DFT results

clean (100) surface of MgO, C atom (in C5HF6O2; bonded to O and 2 C; one of 2 alike) of reacted hexafluoroacetylacetone (enol) (split into C5HF6O2 (on Mg) and H (on O)), at a coverage of 0.71/nm²
functional: HSE06 ΔSCF on r²SCAN+rVV10 geometries
remark: its lab check passed, but had no case like this; other products may be lower; less sure, as electrons probably drifted into a level that the hole pulls down
core-level C 1s binding energy (from the vacuum level of the adsorbate-free surface, calibrated to one measured line): 292.50 eV

reconstructed F-terminated a-SiO2 surface, one impact of a neutral 50 eV Ar atom, perpendicular impact, aimed 0.56 Å laterally from a F atom 1.4 Å beneath the top and 0.92 Å from a Si atom 2.3 Å beneath the top, 0 K slab, at the instant of greatest force on the projectile
functional: PBEsol on r²SCAN geometries
remark: not checked against measurements; one trajectory, not a mean; a learned potential made the glass
potential energy (relative to the slab at rest and the projectile far away): 15.05 eV